Calculated properties

monoclinic HfO2 (P21/c), Ba on Hf's site next to Mg on Hf's site by PBE0 (remark: the host may rearrange around Ba_Hf–Mg_Hf(0); the host may rearrange around Ba_Hf(0)) -> binding energy (positive if they attract) (Ba_Hf(0) + Mg_Hf(0) → Ba_Hf–Mg_Hf(0)) 1.67 eV